| Crystal | Space group | Theory | Remark | ΔH_mix relative to Ga2S3 (I41md) and Al2S3 (I41md) [meV atom⁻¹] |
|---|---|---|---|---|
| AlGa3S6 | Cm | LDA | doubtful: it includes the strain energy of another functional's geometry | 1.593 |